Calculated properties

Sc5Ir6In (Immm) by r²SCAN -> electric field gradient Vzz at In 1.06 ×10²¹ V/m², ηQ(In) 0.82, abs(CQ) for In 19.8 MHz, frequency of the uppermost In NQR line 3.11 MHz
RbNa2Tl3I6 (C2/m) by r2SCAN+rVV10 -> formation energy relative to the convex hull 30 meV/atom, cohesive energy 2.68 eV atom⁻¹, calculated density 5.19 g/cm^3, DFT+SOC formation energy -1.058 eV atom⁻¹
Ca2Ir2Al (C2/c) by r²SCAN -> σ_abs/V for a small spherical nanoparticle in water at λ = 400–700 nm 15 μm²/μm³, σ_abs/V for a small spherical nanoparticle in water at λ = 700–1350 nm 6.5 μm²/μm³
Sc2Ni6Ga (C2/m) by r²SCAN -> Bader partial charge averaged over Sc sites 1.59 e, Bader partial charge averaged over Ni sites -0.52 e, Bader partial charge averaged over Ga sites -0.07 e
Ba3Zn (Pnma) by r²SCAN -> Bader partial charge averaged over Ba sites 0.63 e, Bader partial charge averaged over Zn sites -1.73 e
MgTi4Pt5 (P4/mmm) by r²SCAN -> Ti 3d partial density of states at the Fermi level per eV per Ti atom 0.81, Pt 5d partial density of states at the Fermi level per eV per Pt atom 0.19
Sr3Zn7Al2 (R-3m) by r²SCAN -> stiffness coefficient c11 79.0 GPa, stiffness coefficient c12 38.3 GPa, stiffness coefficient c13 34.0 GPa, stiffness coefficient c33 95.7 GPa, stiffness coefficient c44 30.6 GPa, stiffness coefficient c14 -2.5 GPa
Y3PSe2 (Immm) by r²SCAN -> density of electronic states at εF 0.36 per eV per atom
PdPtAgZn (P4mm) by r²SCAN -> Bader partial charge averaged over Pd sites -0.29 e, Bader partial charge averaged over Pt sites -0.49 e, Bader partial charge averaged over Ag sites 0.17 e, Bader partial charge averaged over Zn sites 0.61 e
ScNbIr2Bi2 (Pmn2_1) by r²SCAN -> density-of-states mass of conduction electrons 0.29 m_e, 300 K effective density of conduction-band states NC 3.9e+18 per cm³, gap to the next-higher conduction band 0.08 eV, mh 0.54 m_e, mdh* 1.3 m_e, VB effective density of states at 300 K 3.6e+19 per cm³
ZnGeO3 (Pmma) by r²SCAN -> electron effective mass parallel to the layers 0.31 m_e, density-of-states mass of conduction electrons 0.32 m_e, 300 K effective density of conduction-band states NC 4.5e+18 per cm³, gap to the next-higher conduction band 1.89 eV, mh 1.6 m_e, effective mass of holes within the layers 1.1 m_e
NbNi2Se3 (P2_1/m) by r2SCAN+rVV10 -> optical dielectric constant (real part, 633 nm) 9.9, ε2 at 633 nm 12